Formula, Symmetry, Theory, Mean atomic volume [Å³ per atom]
IK₂NaO, P4/mmm, r2SCAN+rVV10, 26
GaKS₂, C2/c, DFT (r2SCAN), 25
BrGeI₃, Pmn2₁, r2SCAN+rVV10, 41
FeMoNi₆, P4/mmm, DFT (r2SCAN), 11